Simulation summary

Q: What does HSEsol give for NbNi₂Si₂ (space group I4/mmm) (in the ZrNi₂Si₂ lattice)?
A: The min. optical phonon freq. at Γ (imag. as negative) is 106.4 1/cm.

Task: estimate the r2SCAN result for Cs2HfBr6 (space group R-3m).
Answer: min. optical phonon freq. at Γ (imag. as negative) 31.45 1/cm, relative permittivity εr (electronic contribution, averaged over directions) 3.139, static refractive index n(0) averaged over directions 1.772 and optical birefringence (extraordinary minus ordinary) 0.000

Task: estimate the SevenNet-l3i5 (machine-learned potential) result for Hg₂Zn₃S₅ (space group R3m) (uniaxial strain ∥ [112̄0]: +2%).
Answer: min. optical phonon freq. at Γ (imag. as negative) 24.30 1/cm

Task: estimate the r2SCAN result for PbSi₄C (space group Imm2) (uniaxial strain ∥ [010]: -3.6%).
Answer: min. optical phonon freq. at Γ (imag. as negative) 71.14 1/cm

Task: estimate the PBEsol result for Ca₂La₄Pb₂ON (space group I4/mmm).
Answer: min. optical phonon freq. at Γ (imag. as negative) 55.95 1/cm

Q: What does PBEsol give for Cs₂Rb₃LiF₆ (space group C2)?
A: The min. optical phonon freq. at Γ (imag. as negative) is -116.1 1/cm, the relative permittivity εr (electronic contribution, averaged over directions) is 2.216 and the static refractive index n(0) averaged over directions is 1.489.

Q: What does PBEsol give for ZnSiN2 (space group R-3m)?
A: The min. optical phonon freq. at Γ (imag. as negative) is 96.58 1/cm, the relative permittivity εr (electronic contribution, averaged over directions) is 6.781, the Tr(κL)/3 at 300 K is 12.90 W/m-K, the κph(300 K) perpendicular to the c axis is 16.62 W/m-K, the lattice thermal conductivity (κxx + κyy + κzz)/3 at 300 K with one isotope per element is 13.20 W/m-K and the static refractive index n(0) averaged over directions is 2.604.
When ZnSiN2 (Pna21) is measured, the refractive index is 2.18 (film, at 676.4 nm, in the basal plane, TM guided mode, assumed to be n_y).

Q: What does GFN1-xTB (tight binding) give for Ga₅P₂As₂Sb (space group R3m)?
A: The min. optical phonon freq. at Γ (imag. as negative) is 26.85 1/cm.